{"formula": "MgAgF4", "sg": "P21/c", "case": "(001) surface, 13.5 Å film", "xc": "PBEsol", "electronic density of states near the Fermi level (within about 0.2 eV) [states/eV per atom]": 0.543}
{"formula": "TlFe2Se2(100) surface", "sg": "I4/mmm", "case": "5.4 Å film", "xc": "PBEsol", "electronic density of states near the Fermi level (within about 0.2 eV) [states/eV per atom]": 0.742, "spin polarization near the Fermi level [%]": -65.64, "maximum local spin moment [μ_B]": 2.600}
{"formula": "CuAg2Co(11-20) surface", "sg": "R3m", "case": "8.1 Å film", "xc": "r2SCAN+rVV10", "electronic density of states near the Fermi level (within about 0.2 eV) [states/eV per atom]": 0.413, "spin polarization near the Fermi level [%]": -27.60, "maximum local spin moment [μ_B]": 2.053}
{"formula": "SrMgPd", "sg": "Pnma", "case": "(100) surface, 11.3 Å film", "xc": "HSE06", "electronic density of states near the Fermi level (within about 0.2 eV) [states/eV per atom]": 0.442}
{"formula": "Rh3Cr", "sg": "P63/mmc", "xc": "LDA", "electronic density of states near the Fermi level (within about 0.2 eV) [states/eV per atom]": 1.108, "spin polarization near the Fermi level [%]": 15.01, "maximum local spin moment [μ_B]": 0.393}
{"formula": "Ga3PtSr(100) surface", "sg": "Cmcm", "case": "6.3 Å film", "xc": "GAM", "electronic density of states near the Fermi level (within about 0.2 eV) [states/eV per atom]": 0.435}
{"formula": "Zr2Ge", "sg": "P4/nmm", "case": "(001) surface, 7.7 Å film", "xc": "r²SCAN", "electronic density of states near the Fermi level (within about 0.2 eV) [states/eV per atom]": 1.289}
{"formula": "Ga2InAuLa", "case": "film, in (100) orientation,, about 9 Å thick ({100} on the underlying tetragonal axes)", "xc": "r²SCAN", "electronic density of states near the Fermi level (within about 0.2 eV) [states/eV per atom]": 0.585}
{"formula": "GaCuZr(010) surface", "sg": "Pnma", "case": "6.2 Å film", "xc": "r²SCAN", "electronic density of states near the Fermi level (within about 0.2 eV) [states/eV per atom]": 0.878}
{"formula": "ZnTi3N", "sg": "P63/mmc", "xc": "LDA", "electronic density of states near the Fermi level (within about 0.2 eV) [states/eV per atom]": 0.414}
{"formula": "Pt3Te2(10-11) surface", "sg": "R32", "case": "14.1 Å film", "xc": "r²SCAN", "electronic density of states near the Fermi level (within about 0.2 eV) [states/eV per atom]": 0.389}
{"formula": "Mg4MnPd5", "sg": "P4/mmm", "case": "(110) surface, 4.3 Å film", "xc": "PBEsol", "remark": "not the ground state; doubtful", "electronic density of states near the Fermi level (within about 0.2 eV) [states/eV per atom]": 0.379}
{"formula": "HfZr2Zn3", "sg": "P4/mmm", "case": "(110) surface, 7.0 Å film", "xc": "r²SCAN", "electronic density of states near the Fermi level (within about 0.2 eV) [states/eV per atom]": 0.988}
{"formula": "SnNiSb2(11-20) surface", "sg": "P3m1", "case": "6.1 Å film", "xc": "r²SCAN", "electronic density of states near the Fermi level (within about 0.2 eV) [states/eV per atom]": 0.670}
{"formula": "In2Au3Pd6Sb(001) surface", "sg": "Immm", "case": "12.9 Å film", "xc": "r²SCAN", "electronic density of states near the Fermi level (within about 0.2 eV) [states/eV per atom]": 0.408}
{"formula": "Zn2PtY3(11-20) surface", "sg": "P-3m1", "case": "9.8 Å film", "xc": "LDA", "electronic density of states near the Fermi level (within about 0.2 eV) [states/eV per atom]": 0.731}
{"formula": "GaCoMnNb", "case": "film, in (110) orientation,, about 10 Å thick", "xc": "r²SCAN", "electronic density of states near the Fermi level (within about 0.2 eV) [states/eV per atom]": 0.771, "spin polarization near the Fermi level [%]": -23.67, "maximum local spin moment [μ_B]": 3.720}
{"formula": "Sn3ScMg2", "case": "film, in (100) orientation,, about 9 Å thick ({110} on the underlying tetragonal axes), with Cd for the outermost Mg", "xc": "PBEsol", "remark": "doubtful", "electronic density of states near the Fermi level (within about 0.2 eV) [states/eV per atom]": 0.620}
{"formula": "Fe2Hf3Si4", "sg": "C2/m", "case": "(010) surface, 7.8 Å film", "xc": "r²SCAN", "electronic density of states near the Fermi level (within about 0.2 eV) [states/eV per atom]": 0.493, "spin polarization near the Fermi level [%]": -11.88, "maximum local spin moment [μ_B]": 2.542}
{"formula": "Ru3Nb2Ti(10-10) surface", "sg": "P-3m1", "case": "7.6 Å film", "xc": "HISS", "electronic density of states near the Fermi level (within about 0.2 eV) [states/eV per atom]": 0.570}
{"formula": "CaBe2Ge2-type Ir2TbSi2", "xc": "MVS", "electronic density of states near the Fermi level (within about 0.2 eV) [states/eV per atom]": 0.628, "spin polarization near the Fermi level [%]": -29.98, "maximum local spin moment [μ_B]": 5.950, "measured": "Ir2TbSi2 (I, I4/mmm): ordered moment = 8.1 μB (for Tb)"}
{"formula": "Zn4CuIr3(100) surface", "sg": "I4/mmm", "case": "4.2 Å film", "xc": "HSE06", "electronic density of states near the Fermi level (within about 0.2 eV) [states/eV per atom]": 0.565}
{"formula": "Fe3As", "sg": "Pm-3m", "case": "(111) surface, 6.2 Å film", "xc": "HSEsol", "electronic density of states near the Fermi level (within about 0.2 eV) [states/eV per atom]": 0.265, "spin polarization near the Fermi level [%]": -34.45, "maximum local spin moment [μ_B]": 3.160}
{"formula": "Bi2In2CuAg(110) surface", "sg": "F222", "case": "7.2 Å film", "xc": "HSE06", "remark": "doubtful", "electronic density of states near the Fermi level (within about 0.2 eV) [states/eV per atom]": 0.349}
{"formula": "NiCu2AsS4(100) surface", "sg": "I-42m", "case": "5.2 Å film", "xc": "HSE06", "electronic density of states near the Fermi level (within about 0.2 eV) [states/eV per atom]": 0.167}
{"formula": "AlCrZrC(11-20) surface", "sg": "P-6m2", "case": "6.1 Å film", "xc": "BLYP", "electronic density of states near the Fermi level (within about 0.2 eV) [states/eV per atom]": 0.613, "spin polarization near the Fermi level [%]": 6.83, "maximum local spin moment [μ_B]": 1.814}
{"formula": "Ni6GaAl5", "sg": "Cmmm", "case": "(010) surface, 18.3 Å film", "xc": "r²SCAN", "electronic density of states near the Fermi level (within about 0.2 eV) [states/eV per atom]": 0.441}
{"formula": "CoRhSrAs2(100) surface", "sg": "I-4m2", "case": "7.8 Å film", "xc": "HSE12", "electronic density of states near the Fermi level (within about 0.2 eV) [states/eV per atom]": 0.306}
{"formula": "TaHfSe", "sg": "P4/nmm", "case": "two-dimensional crystal, 2 layers", "xc": "HSE06+D3(BJ)", "electronic density of states near the Fermi level (within about 0.2 eV) [states/eV per atom]": 0.462}
{"formula": "NiCoTi2Si2(010) surface", "sg": "Pmc21", "case": "13.8 Å film", "xc": "r2SCAN+rVV10", "electronic density of states near the Fermi level (within about 0.2 eV) [states/eV per atom]": 0.727}
{"formula": "Ni2Fe3", "sg": "Pmna", "xc": "r2SCAN+rVV10", "electronic density of states near the Fermi level (within about 0.2 eV) [states/eV per atom]": 0.649, "spin polarization near the Fermi level [%]": -57.97, "maximum local spin moment [μ_B]": 2.935, "measured": "Fe0.6Ni0.4 (alloy, Fm-3m): ordered moment = 2.44 μB (polycrystal, for Fe, 298 K, disordered, neutron scattering)"}
{"formula": "ordered Sr1.5Ca0.5Zn", "case": "film, in (110) orientation,, about 8 Å thick, with Cd for the outermost Ca", "xc": "WC", "electronic density of states near the Fermi level (within about 0.2 eV) [states/eV per atom]": 0.754}